Computed values

Calculations on Hg2ZnSe2Te (#71) with LDA yield a calculated energy band gap of 0.00 eV.
With AM05, we obtain for tungsten disulphide (#14) (-1% uniaxial strain along [001]) a DOS near EF (about ±0.4 eV) of 0.245 states/eV per atom, an energy difference ΔE with respect to the unstrained lattice of 0.842 meV per atom and a uniaxial stress (tension positive) of -1.938 GPa.
Calculations on Mg2Hg3Zn3S8 (#156) (+2% biaxial strain in the (0001) plane) with GGA-PBE yield a volume per atom of 23.9 Å3/atom.
Calculations on In2Ga2AlAs5 (Imm2) with GGA-PBEsol yield a volume per atom of 24.8 Å3/atom.
Calculations on Mo2Re2ZnAl (#8) with GGA-PBEsol yield a volume per atom of 14.6 Å3/atom.
With rev-vdW-DF2, we obtain for SnPbSeTe (#123) (+3% uniaxial strain along [001]) an energy difference ΔE with respect to the unstrained lattice of 8.884 meV per atom and a uniaxial stress (tension positive) of 2.769 GPa.
Calculations on Ca2CrO4 (I4/mmm) (-1.5% biaxial strain in the (001) plane) with GGA-PBE yield a volume per atom of 11.7 Å3/atom.
Calculations on CoSe (P63/mmc) with GGA-PBEsol yield a ρ of 8.244 g/cc, a mean nearest-neighbor separation of 2.412 Å, a length of lattice vector a of 3.545 Å, a unit cell dimension c of 5.104 Å and a mean Co-site bond distance (CN = 8) of 2.447 Å. As measured, it has a density of 7.65 g/cm³ (hexagonal, 298 K) and a = 3.61, c = 5.28 Å (freboldite).
Calculations on 4H-silicon carbide (#186) (at 10 GPa) with GW (G0W0@PBEsol) yield a calculated energy band gap of 3.16 eV. In the lab, SiC (4H, P63mc) at ambient pressure shows a band gap of 3.2 eV (300 K).
Calculations on Sr2HfRuO6 (#123) (+1.5% biaxial strain in the (110) plane) with SevenNet-l3i5 (machine-learned potential) yield an energy difference ΔE with respect to the unstrained lattice of 6.462 meV per atom and a ⟨σ∥⟩ (tension positive) of 5.087 GPa.
With LDA, we obtain for WMoAl10 (P312) a DOS near EF (about ±0.4 eV) of 0.180 states/eV per atom.
Calculations on PtNiCu6 (#123) with GGA-PBEsol yield a DOS near EF (about ±0.2 eV) of 0.491 states/eV per atom, a shear modulus (VRH average) of 64.69 GPa, an isotropic Young's modulus in the Voigt–Reuss–Hill (VRH) scheme of 175.0 GPa, an elastic constant C11 of 237.7 GPa, an elastic constant C12 of 170.9 GPa and an elastic constant C13 of 183.0 GPa.